DFT results

When Ba₂LaAu₆ (space group P6/mmm) is calculated with r2SCAN, the absorption cross section per unit volume of a small sphere in water from 400 to 700 nm is 25 μm²/μm³ and the absorption cross section per unit volume of a small sphere in water from 700 to 1350 nm is 9.3 μm²/μm³. When C19H11NO3 (space group P-1) is calculated with r2SCAN+rVV10, the me* at 11° from [10−1] is 2.8 m0, the effective electron mass at 20° to the b* axis is 6.5 m0 and the me* at 26° from [110] is 8.5 m0. We ran r2SCAN+rVV10 on RbCoNpS₃ (space group P2₁/m) and found that its absolute value of the nuclear quadrupole coupling constant of cobalt is 30.6 MHz and its position of the highest-frequency peak in the cobalt NQR spectrum is 6.51 MHz. We ran r2SCAN+U on LaY3Ti4O12 (space group Pm) and found that its Ti 3d PDOS per atom integrated over occupied states is 2.1, its occupied Ti 3d band center relative to the valence band maximum is -3.63 eV, its O 2p PDOS per atom integrated over occupied states is 5.0 and its occupied O 2p band center relative to the valence band maximum is -4.93 eV. We ran r2SCAN+rVV10 on Pb₂InNpCl₈ (space group P2/m) and found that its electron band mass is 3.60 m0. We ran r2SCAN+U on K3LiPu2O9 (space group P-3m1) and found that its K 3p PDOS per atom integrated over occupied states is 6.0, its occupied K 3p band center relative to the valence band maximum is -11.44 eV, its Pu 6d PDOS per atom integrated over occupied states is 1.7, its occupied Pu 6d band center relative to the valence band maximum is -3.29 eV, its Pu 5f PDOS per atom integrated over occupied states is 4.7 and its occupied Pu 5f band center relative to the valence band maximum is -2.04 eV. When K₃GdP₂S₈ (space group P2₁) is calculated with r2SCAN+rVV10, the Gd local moment is 6.98 Bohr magnetons. When HfNiIrPt (space group Pmmm) is calculated with r2SCAN, the C11 is 382 GPa, the C12 is 194 GPa, the C13 is 178 GPa, the C22 is 367 GPa, the C23 is 169 GPa and the C33 is 367 GPa. We ran r2SCAN on Hf₄Fe₃Cu (space group P4/mmm) and found that its heat of formation is -0.13 eV/atom. We ran r2SCAN on CaAgP (space group P-62m) and found that its L* is 68, its CIE a* is 1, its yellowness (b*) is -8 and its CIELAB chroma is 8. We ran r2SCAN+rVV10 shifted to the HSE06 gap on Tl₂SnCl₄F₂ (space group C2/m) and found that its index of refraction at 12° to the a-axis for a wavelength of 589 nm is 1.91, its index of refraction for b-polarized light (589 nm) is 1.94 and its principal refractive index at 589 nm (axis inclined 54° to c) is 1.95. We ran r2SCAN on ordered Hf₀.₅Ti₀.₅Si₂ (space group Amm2) and found that its shear elastic modulus is 108 GPa, its Young's modulus is 256 GPa, its Poisson's ratio is 0.18, its density ρ is 6.17 g/cm3, its K is 131 GPa and its universal anisotropic index is 0.33. When Ti2TaAuC (space group P4/mmm) is calculated with r2SCAN, the ⟨q_Bader⟩(Ti) is 1.49 e, the ⟨q_Bader⟩(Ta) is 1.37 e, the ⟨q_Bader⟩(Au) is -2.11 e and the ⟨q_Bader⟩(C) is -2.24 e. When MgFe₄As₁₂ (space group Im-3) is calculated with r2SCAN, the position of the highest-frequency peak in the arsenic NQR spectrum is 60.8 MHz. When Hf₄NiRu₃ (space group Pmmm) is calculated with r2SCAN, the heat of formation is -0.72 eV/atom. When HfPt4Cu3 (space group I4/mmm) is calculated with r2SCAN, the heat of formation is -0.58 eV/atom.